ZrSi2 (Cmcm), Ar trapped at a vacancy of Si, the lowest of the inequivalent Si sites, Ar next to 12 Si and 4 Zr by DFT (r2SCAN) → lowest of the three local vibrational mode energies of Ar (host atoms fixed) 10 meV, energy quantum of the second-highest of the three localised argon vibrations with the host held fixed 23 meV, vibrational quantum hν of Ar in a rigid host (stiffest of three modes) 26 meV
TaC (Fm$\bar{3}$m), Ar$_{\mathrm{i}}$, stablest site, Ar sits on C site and the ousted C moves off-lattice, Ar surrounded by 6 C and 6 Ta atoms, host C shifted off lattice sites by DFT (r2SCAN) → lowest of the three local vibrational mode energies of Ar (host atoms fixed) 28 meV, energy quantum of the second-highest of the three localised argon vibrations with the host held fixed 30 meV, vibrational quantum hν of Ar in a rigid host (stiffest of three modes) 42 meV